Simulation summary

r2SCAN meta-GGA gives ZrVFe in #38 an energy cost of the most favourable interchange of two atoms of different species of -0.14 eV.
r2SCAN meta-GGA predicts that TiFeAl in Amm2 has an energy cost of the most favourable interchange of two atoms of different species of 0.04 eV.
r2SCAN meta-GGA predicts that Ca₂CuGa in #11 has an energy cost of the most favourable interchange of two atoms of different species of 0.17 eV.
r2SCAN meta-GGA predicts that Ti₂Co₃Pt₃ in #47 has an energy cost of the most favourable interchange of two atoms of different species of 0.13 eV.
r2SCAN+rVV10 gives K2AgAs in Cmcm an energy cost of the most favourable interchange of two atoms of different species of 1.87 eV.
r2SCAN meta-GGA predicts that MnGaGe in #71 has an energy cost of the most favourable interchange of two atoms of different species of -0.24 eV.
r2SCAN meta-GGA gives Ca₃Al₂As₄ in #15 an energy cost of the most favourable interchange of two atoms of different species of 2.78 eV.
r2SCAN meta-GGA predicts that Zr₆NiBi₂ in #189 has an energy cost of the most favourable interchange of two atoms of different species of 2.07 eV.
r2SCAN meta-GGA predicts that Mn₂Pd₃CuIn₂ in #160 has an energy cost of the most favourable interchange of two atoms of different species of 0.01 eV.
r2SCAN meta-GGA predicts that Tc4Fe3Ga2 in P-1 has an energy cost of the most favourable interchange of two atoms of different species of -0.06 eV.
r2SCAN meta-GGA gives LaAu₂In₃ in #12 an energy cost of the most favourable interchange of two atoms of different species of 0.47 eV.
r2SCAN meta-GGA gives Zr₃AgN in #63 (elements: metals) an energy cost of the most favourable interchange of two atoms of different species of 2.89 eV.
r2SCAN+rVV10 predicts that pyrite-type MgTe2 in Pa-3 has an energy cost of the most favourable interchange of two atoms of different species of 4.34 eV.
r2SCAN meta-GGA predicts that L21 Co₂TiAl (elements: metals) has an energy cost of the most favourable interchange of two atoms of different species of 1.39 eV.
r2SCAN meta-GGA gives CdAlBiTe in R3m an energy cost of the most favourable interchange of two atoms of different species of 0.43 eV.
r2SCAN meta-GGA gives Ta₂Fe₇ in #69 an energy cost of the most favourable interchange of two atoms of different species of 1.60 eV.